compound; symmetry; case; theory; remark; result; experimental value
Cs₂NaScH₆; -; (110) thin film, roughly 9 Å in thickness, outermost H sites occupied by I; HSEsol; doubtful: this k-mesh is coarse for a metal; vacuum work function 3.19 eV; -
NbPt12Zn3; P4/mmm; Ga substituting for Pt (site 2 of 5), 1 in 24; AM05; -; D(E) averaged from about 0.4 eV below to about 0.4 eV above E_F 0.613 states/eV per atom; -
tetragonal Na₄InBr₅(110) surface; I4/m; 13.5 Å thick film; HSE; -; "mean NN distance 2.892 angstrom; slab thickness between the outermost nuclei 12.82 angstrom; min. internuclear distance 2.788 angstrom"; -
anti-CdI2-type Ti2O; P-3m1; Ag substituting for Ti, 1 in 18; PET-OMAD-S (machine-learned potential); -; substitution energy 2.32 eV; -
tetragonal NaAlSe₂; I4/mcm; -; GGA-PBEsol; -; calculated minimum direct band gap 2.567 eV; -
MgZn2; C2/c; (001) surface, 9.6 Å film; GGA-PBEsol; -; calculated E_g 0.00 eV; bulk MgZn2 (phase not stated): band gap = 0 eV (metallic, no gap)
tetragonal Ti₆CoCu(100) surface; I4/mmm; 4.2 Å thick film; N12; doubtful: it includes the strain energy of another functional's geometry; surface energy per unit area 1.92 J/m^2; -
tetragonal In₅P₂As₃(100) surface; I4̄m2; 4.2 Å thick film; r2SCAN+D4; -; surface energy per unit area 0.60 J/m^2; -
trigonal In₄AsSb₃; P3m1; point defect In_Sb⁰ (site 1 of 3), 32 atoms/cell; r²SCAN; -; D(E) averaged from about 0.4 eV below to about 0.4 eV above E_F 0.165 states/eV per atom; -
Au7Ag6; R-3m; -; r²SCAN; -; D(E) averaged from about 0.4 eV below to about 0.4 eV above E_F 0.247 states/eV per atom; -
rhombohedral Cs₅CuBi₂(101̄0) surface; R3̄m; 5.6 Å thick film; r²SCAN; -; surface energy per unit area 0.21 J/m^2; -
orthorhombic PdAu; Pmma; point defect V_Pd⁰, 32 atoms/cell; GGA-PBEsol; -; D(E) averaged from about 0.4 eV below to about 0.4 eV above E_F 0.931 states/eV per atom; -
monoclinic TaSn₃S₄Se₄; P2/m; point defect V_S⁰ (next to 3 Sn), 24 atoms/cell; r2SCAN+D3(BJ); -; D(E) averaged from about 0.4 eV below to about 0.4 eV above E_F 0.272 states/eV per atom; -
AlCu; -; (010) thin film, slab thickness of about 8 Å, indexed in the ordered cell, Al atoms nearest the surface replaced with Sn; GGA-PBEsol; -; vacuum work function 4.12 eV; -
monoclinic Sn₄PtS₉Se; Cm; ultrathin sheet, 2-layer-thick film; r2SCAN+D3(BJ)+SOC; -; cleavage energy 0.32 J/m^2; -
orthorhombic Si₄C₃Ge(100) surface; Pmn2₁; 8.0 Å thick film; GGA-PBEsol; -; valence band maximum below the vacuum level 4.83 eV; -
Sb3Se4; R-3m; -; LDA (VWN); -; D(E) averaged from about 0.4 eV below to about 0.4 eV above E_F 0.375 states/eV per atom; -
monoclinic BaCaN₄; C2; point defect V_Ca⁰, 24 atoms/cell; HSE; -; D(E) averaged from about 0.4 eV below to about 0.4 eV above E_F 0.354 states/eV per atom; -
IrRhAl4; C2/m; (010) surface, 7.1 Å film; r2SCAN+SOC; -; D(E) averaged from about 0.2 eV below to about 0.2 eV above E_F 0.373 states/eV per atom; -
Pt2B; P63/mmc; Pb substituting for Pt, 1 in 16; r²SCAN; -; D(E) averaged from about 0.4 eV below to about 0.4 eV above E_F 0.380 states/eV per atom; -
cubic strontium titanium oxide; Pm3̄m; point defect Ni_Ti, 7.14% Ni doping; HSE; -; "unit cell dimension a 3.884 angstrom; doped-site bond distance d_avg, averaged over the 6 nearest neighbours 1.887 angstrom; relative change in volume per atom -0.829 %"; -
Au2Cu2Sn; P4/mbm; Pb substituting for Sn, 1 in 6; GGA-PBEsol; -; D(E) averaged from about 0.4 eV below to about 0.4 eV above E_F 0.267 states/eV per atom; -
monoclinic PbAl₂TiO₆; C2/c; -; r2SCAN+rVV10; -; "calculated largest gap near E_F 3.822 eV; calculated highest occupied to lowest unoccupied eigenvalue gap 3.822 eV"; -
YZrGe; P4/nmm; -; r2SCAN+SOC; doubtful: it includes the strain energy of another functional's geometry; ΔH_f -0.83 eV/atom; -